Computed values

formula & case & theory & result \\
\hline
Si(100)(2×1) with two H atoms per dimer (one on each Si) & etch step (*Si)2(*SiH)Si• + CF4(g) → (*Si)2(*SiH)SiF + CF3(g) (the dangling bond taking F from CF4), 1.18 nm² cell & r²SCAN+rVV10 & Si-F distance at the transition state (a bond that the reaction forms) 2.03 Å; fluorine–carbon separation in the transition state for the bond that breaks 1.70 angstrom; TS imaginary frequency (lower bound) 682 cm-1 \\
bare (0001) surface of α-quartz SiO$_2$, capped by siloxane (Si–O–Si) bridges & etch step (*O)2SiF2 + HF(g) + HF(g) → (*O)SiF3 + *OH + HF(g) (HF breaking the Si-O back bond, with a second HF as the proton's relay; once the site has reacted with 2 HF), 1.44 nm² cell & r²SCAN+rVV10 & Si-F distance at the transition state (a bond that the reaction forms) 1.85 Å; F-H distance at the transition state (a bond that the reaction forms) 1.12 Å; O-H distance at the transition state (a bond that the reaction forms) 1.19 Å; F-H distance at the TS (shorter of the two bonds cleaved) 1.16 angstrom; F-H bond length at the saddle point, longer of two broken bonds 1.17 angstrom; silicon–oxygen separation in the transition state for the bond that breaks 1.74 angstrom \\